First-principles data

DFT-r2SCAN predicts that a free-standing 3.13 nm thick (100) film of RuAl in Pm-3m (21 atomic layers, both faces Al-terminated) has a DOS at EF of 0.663 states/(eV atom). r2SCAN on PBEsol geometries gives randomly placed Ta atoms on Si sites in TaSi2 in P6222 (3.2 per 100 lattice sites, or 5% of the Si sites) a DOS at EF of 0.36 states/(eV atom). LDA on PBEsol geometries gives random substitution of silicon by boron in TiSi2 (titanium disilicide) in Fddd (Si-site fraction 4%, overall site fraction 2.9/100) a DOS at EF of 0.40 states/(eV atom). DFT-PBEsol predicts that N atoms randomly occupying interstitial sites in MoSi2 (molybdenum disilicide) in I4/mmm (N_defects/N_sites = 12.2/100) (remark: not fully relaxed) has a DOS at EF of 0.18 states/(eV atom). DFT-r2SCAN predicts that a freestanding 0.83-nm-diameter nanowire oriented along the [100] direction of Rh (rhodium metal) in Fm-3m (15 atoms per unit cell) (remark: magnetic here, unlike the bulk, perhaps spuriously; functionals differ widely on its moments; a lower magnetic state may have been missed) has a DOS at EF of 1.23 states/(eV atom). RPBE on rescaled r2SCAN geometries gives a freestanding 0.84 nm thick membrane with (001) surface orientation, made of NiSi (nickel monosilicide) in Pnma (12 atomic planes, both surfaces ending in Si 0.59 Å above the adjacent Ni plane as cut, ordered O overlayer adsorbed on the upper surface at a coverage of 5.9 atoms nm⁻²) a density of states at the Fermi energy per conductor atom of 0.402 states/(eV atom). RPBE on rescaled r2SCAN geometries predicts that a freestanding 0.85-nm-diameter nanowire oriented along the [010] direction of TiSi (titanium monosilicide) in Pnma (14 atoms/cell, cell formula Ti7Si7) has a DOS at EF of 0.742 states/(eV atom). LDA on PBEsol geometries gives amorphous solid Sc80Al20 (from a melt-quench simulation) (remark: a learned potential made the glass) a density of states at the Fermi energy N(EF) of 1.4 states/(eV atom).